[HSE] α-GaN, F interstitial (F_i), charge 0, spin 1/2, about Cs symmetry, nucleus: Ga with 4 N at 1.93 to 1.95 Å, 4.1 Å from the atom with the most spin, mean of 2 alike (remark: this charge is never the stable one; the isotropic part lacks core polarization): gallium-69 contact hyperfine constant = -3.22 MHz, b(⁶⁹Ga) (axial hf term, A∥ = a + 2b) = 1.71 MHz